Compound  Symmetry  Case  Functional  Remark  Result
In2ZnTi  P4/mmm  substitutional gallium impurity at the zinc site (Ga_Zn), 1/8 substitution  DFT (r2SCAN)  -  density of states within about 0.4 eV of the Fermi level 0.390 states/eV per atom
Ti3CrC2N2  P4mm  -  DFT (r2SCAN)  -  density of states within about 0.4 eV of the Fermi level 0.228 states/eV per atom; largest spin moment on one atom 2.310 μB
Pt2Ca3Ge3  P21/m  neutral calcium vacancy (V_Ca) (9-fold site), supercell size: 32 atoms  DFT (PBEsol)  -  density of states within about 0.4 eV of the Fermi level 0.506 states/eV per atom
Ba3SrMg8  R3m  Ca substituting for Mg (site 4 of 4), 1 in 32  DFT (r2SCAN)  -  density of states within about 0.4 eV of the Fermi level 0.840 states/eV per atom
Fe6In2SnPb3  Imm2  -  r²SCAN+rVV10  not the ground state  density of states within about 0.4 eV of the Fermi level 0.552 states/eV per atom; spin polarisation near the Fermi level -28.37 %; largest spin moment on one atom 2.741 μB
PdRh6Cr  P4/mmm  -  DFT-LDA  -  density of states within about 0.4 eV of the Fermi level 1.244 states/eV per atom; spin polarisation near the Fermi level 10.84 %; largest spin moment on one atom 1.322 μB
SnInNi3Se2  R-3m  -  DFT (PBEsol)  -  density of states within about 0.4 eV of the Fermi level 0.524 states/eV per atom
Pd2B  Pnnm  substitutional gallium impurity at the boron site (Ga_B), 1/8 substitution  DFT (PBEsol)  -  density of states within about 0.4 eV of the Fermi level 0.269 states/eV per atom
molybdenum  -  substitutional cerium (Ce_Mo), 1/32 substitution  DFT (PBEsol)  doubtful  density of states within about 0.4 eV of the Fermi level 0.660 states/eV per atom
CuIrMg4  P4/mmm  neutral antisite copper on the magnesium sublattice (Cu_Mg) (13-fold site), supercell size: 24 atoms  optPBE-vdW  -  density of states within about 0.4 eV of the Fermi level 0.335 states/eV per atom
Cu2PSe4  I-42m  substitutional iodine impurity at the selenium site (I_Se), 1/20 substitution  PBEsol+D3(BJ)  -  density of states within about 0.4 eV of the Fermi level 0.626 states/eV per atom
Si5CGe4  P1  substitutional phosphorus impurity at the germanium site (P_Ge) (site 4 of 4), 1/12 substitution  rMS-RPBEl  doubtful: the cells may differ in a second way, such as a distortion that only some of them made, so their differences needn't come from the stated change  density of states within about 0.4 eV of the Fermi level 0.099 states/eV per atom